Simulation summary

clean Pt(111) surface, MoO2Cl2 adsorbed on a full inhibitor layer of ethanol (bound by EtOH → C2H5O* + ½ H2; 4.2 per nm²), less one molecule per cell,, 1.67 nm² cell
functional: r²SCAN+rVV10
nearest-neighbour distance from the molecule's Mo to inhibitor O: 2.17 Å
closest Cl···Pt contact, Cl of the molecule to Pt of the surface: 2.56 Å
z(Mo, precursor) − z(top heavy atom, undisturbed layer): 1.1 Å
net charge of the adsorbed molecule by Bader charge analysis: -0.03 e

amorphous MoO3 with an OH density of 4.1 nm⁻², as a model of native Mo oxide, MoO2Cl2 adsorbed on a full inhibitor layer of butylphosphonic acid (bound by BuPO3H2 + OH* → PC4H10O3* + H2O; 3.4 per nm²), 1.46 nm² cell
functional: r²SCAN+rVV10
remark: one patch of a glass that a learned potential made
nearest-neighbour distance from the molecule's Mo to inhibitor O: 2.39 Å
z(Mo, precursor) − z(top heavy atom, undisturbed layer): -1.1 Å
net charge of the adsorbed molecule by Bader charge analysis: -0.05 e

amorphous SiO2 surface bearing 4.1 OH groups per nm², MoCl5 adsorbed on a full inhibitor layer of methanesulfonic acid (bound by MeSO3H + OH* → CH3SO3* + H2O; 3.4 per nm²), 1.45 nm² cell
functional: r²SCAN+rVV10
remark: one patch of a glass that a learned potential made; the slab has a lower form
nearest-neighbour distance from the molecule's Mo to inhibitor O: 2.32 Å
z(Mo, precursor) − z(top heavy atom, undisturbed layer): 1.5 Å
net charge of the adsorbed molecule by Bader charge analysis: -0.05 e

pristine TiN(100), MoO2Cl2 adsorbed on a full inhibitor layer of trimethoxy(phenyl)silane (bound by SiPh(OMe)3 → SiC8H11O2* + CH3O*; 1.1 per nm²), less one molecule per cell,, 1.78 nm² cell
functional: r²SCAN+rVV10
nearest-neighbour distance from the molecule's Mo to inhibitor O: 2.09 Å
closest O···Ti contact, O of the molecule to Ti of the surface: 1.92 Å
z(Mo, precursor) − z(top heavy atom, undisturbed layer): -1.0 Å
net charge of the adsorbed molecule by Bader charge analysis: -1.23 e